First-principles data

compound, symmetry, case, theory, result
ZnSnPAs, No. 24, (001) plane strained biaxially by -1%, GGA-PBE, lattice constant a 5.742 Å; lattice constant b 5.771 Å; lattice constant c 11.81 Å; density 4.923 g/cm³; mean distance to the nearest neighbour 2.459 Å; shortest distance from As to its first shell of neighbours 2.485 Å
Hf4Mo2BN, No. 164, -, GGA-PBE, lattice constant a 3.194 Å; lattice constant c 14.53 Å; density 12.03 g/cm³; mean distance to the nearest neighbour 2.460 Å